First-principles data

Task: estimate the ωB97M-V without VV10//ωB97X-D3(BJ) result for gaseous SbMe2(NHtBu) (name: (tert-butylamido)dimethylantimony) (remark: not checked against measurements).
Answer: isotropic static electronic polarizability 19.2 Å^3